First-principles data

At the DFT-PBEsol level, a freestanding sheet of ZrSnSe₂Te₂ (uniaxial ε = +4.8% along the shortest lattice translation) shows a work function of 5.5 eV.